## aqueous cleavage of the Hf-O bond of Hf(OH)3-OZr(OH)3 (a cluster model of doped or mixed HfO2) by F⁻, extra explicit waters: 3, etchant: 1 M, path: new group binds to the metal first
ωB97M-V/SMD//B3LYP-D4 results
remark: this method missed its lab check; includes the metal's uptake of water; the metal may hold too few waters; forms with a further bridge, which can be much lower, were left out
electronic energy of the reactant complex relative to the separated reactants: -125.4 kJ/mol
electronic energy of the first transition state relative to the separated reactants (Hf-F forms): -105.8 kJ/mol
electronic energy of the first intermediate relative to the separated reactants (with the bond whole and a new group other than water on the metal): -187.3 kJ/mol
electronic energy of the second transition state relative to the separated reactants (2 H transfers): -129.1 kJ/mol
electronic energy of the second intermediate relative to the separated reactants (with the bond whole and a new group other than water on the metal): -183.5 kJ/mol
electronic energy of the third transition state relative to the separated reactants (Hf-O breaks): -127.8 kJ/mol

## amorphous SiO2 with a surface OH density of 4.1 nm⁻², band of the twist of CH2 bonded to C and Si (mixed with the rock of CH3 bonded to C; the higher in wavenumber of 2 such; one mode per cell) at the reacting site after the step O-H* + Si(nPr)(OMe)3 → O-Si(nPr)(OMe)2* + MeOH, 1.5 nm² supercell
PBEsol results
remark: such values missed their lab check in r2SCAN+rVV10; one small patch, and a learned potential made the glass; the product may have lower forms
harmonic wavenumber: 1183 cm-1

## interstitial O in the Rh(111) subsurface, least strongly bound atom of the O adlayer (10.6 nm⁻², 6 per cell), lowest-energy site at a depth of 2.15 to 4.3 Å, other adatoms remaining on the surface
rev-vdW-DF2 results
remark: this method missed its lab check on pure metals
energy relative to O on the surface: 2.21 eV

## 4H-SiC [P63mc], gold replacing silicon, substitution at the 2b Wyckoff site, 4-fold coordinated by carbon, mean distance 1.89 Å, chemical potentials set to those of the pure elements
HSE06 results
remark: not checked against measurements
formation energy with Fermi level at valence band top (charge -2): 10.57 eV
formation energy with Fermi level at valence band top (charge -3): 13.19 eV

## MgO [Fm-3m], Na on Mg's site, in its lowest form at each charge
HSE06 results
remark: the supercell may bias an open shell's anisotropy; not checked against measurements
change in formation energy at a hydrostatic volume change of -1.5% (charge 0): 90 meV
change in formation energy at a hydrostatic volume change of +1.5% (charge 0): -91 meV
change in formation energy at -2% biaxial strain in the (001) plane in the most favourable orientation (charge 0): 172 meV
change in formation energy at +2% biaxial strain in the (001) plane in the most favourable orientation (charge 0): -171 meV
change in formation energy at -1% strain under uniaxial stress along [110] in the most favourable orientation (charge 0): 11 meV
change in formation energy at +1% strain under uniaxial stress along [110] in the most favourable orientation (charge 0): -63 meV

## dissociation of surface-bound cyclo[C(CH2CH3)(SiCl2)CHCHCHCH] into cyclo[C(CH2CH3)(SiCl)CHCHCHCH]* and Cl* on CoSi2(111) terminated by Si
RPBE//rev-vdW-DF2 results
remark: not checked against measurements
reaction energy (each species adsorbed separately): -0.13 eV

## W [Im-3m], interstitial oxygen diffusion, path: the lowest for long-range travel
RPBE results
migration barrier: 0.20 eV

## substitutional F on the O site in amorphous In-Ga-O (In:Ga = 3:1)
HISS results
remark: a learned potential made the glass; not checked against measurements; some sites trap no further electrons; some of its traps are shallow in r2SCAN, and may ionise in a larger cell
standard deviation over sites of the transition level (+1/-1): 0.42 eV